Simulation summary

| formula | space group | system | method | remark | result | measured |
|---|---|---|---|---|---|---|
| TlInZnSiTe₄ | I222, #23 | +1.5% uniaxial strain along [100] | DFT (r2SCAN) | without LO-TO splitting | highest-frequency Γ mode without LO–TO splitting 345 cm^-1 | - |
| V₂W₂CN₃ | Pmm2, #25 | - | DFT-PBEsol | - | volume 9.4 A^3/atom | - |
| PdAgC2 | R-3m | - | DFT (r2SCAN) | - | basal-plane ρλ 11.77 10⁻¹⁶ Ω m²; bulk resistivity × MFP, c direction 16.26 10⁻¹⁶ Ω m² | - |
| Mg₂MnHf₃Ir₆ | Immm, #71 | - | DFT-PBEsol | - | longitudinal sound velocity vl (polycrystalline) 4.540 km s⁻¹; vt (polycrystal) 2.335 km s⁻¹; Debye characteristic temperature from elastic data 311.0 K | - |
| Sc4SnC2Se | P-6m2 | - | DFT (LDA) | - | volume 16.5 A^3/atom | - |
| LiCaP | P-6m2, #187 | - | DFT (r2SCAN) | doubtful: two programs disagree under PBEsol | average lattice thermal conductivity at 300 K 4.097 W/(m K); phonon thermal conductivity perpendicular to the c-axis at 300 K 3.292 W/(m K); lattice thermal conductivity parallel to c (300 K) 5.707 W/(m K); direction-averaged lattice contribution to the thermal conductivity at 300 K with every element isotopically pure 4.148 W/(m K) | - |
| ZrNb₂C | Cmmm, #65 | - | PET-OMat-S (machine-learned potential) | - | lowest optical phonon frequency at Γ (imaginary shown as negative) 141.9 cm^-1 | - |
| HfNi₂Cu | I-4m2, #119 | - | DFT (LDA) | - | volume 12.4 A^3/atom | - |
| Rb₂AgIrCl₆ | P-3m1, #164 | - | DFT-PBEsol | - | mh* (harmonic average over directions) 1.843 m_0; polycrystalline shear modulus in the Voigt-Reuss-Hill approximation 4.90 GPa; polycrystalline Young's modulus (Hill) 13.01 GPa; elastic stiffness coefficient c11 25.82 GPa; elastic stiffness coefficient c12 8.77 GPa | - |
| GaAl₃P₂As₂ | Pmm2, #25 | - | DFT (LDA) | - | volume 21.2 A^3/atom | - |
| Cr₃N | P6₃22, #182 | -3% biaxial strain in the (0001) plane | HSE12s | - | electronic density of states near the Fermi level (within about 0.2 eV) 0.602 states/eV per atom; elastic strain energy 30.55 meV/atom; average in-plane normal stress (+ tensile, − compressive) -16.96 GPa | - |
| K₂ThSb₂ | P-3m1, #164 | - | HISS+SOC | - | calculated min. direct gap 1.534 eV; mh* (harmonic average over directions) 0.322 m_0 | - |
| Cd4SSe2Te | R3m | - | PET-OMAD-S (machine-learned potential) | - | volume 22.8 A^3/atom | - |
| LaNiP | I41md | on the lattice of LaNiAs | DFT-PBEsol | - | lowest optical phonon frequency at Γ (imaginary shown as negative) 84.07 cm^-1 | - |
| Mg2ZnC3N6 | C2/m | at 8 GPa | BEEF-vdW | - | volume 10.3 A^3/atom | - |
| Mg₂GeO₄ | Imma, #74 | - | GW (G0W0 from PBEsol) | - | calculated bandgap 5.69 eV | Mg2GeO4 (spinel, Fd-3m): optical gap 5.1 eV (film, spectroscopic ellipsometry) |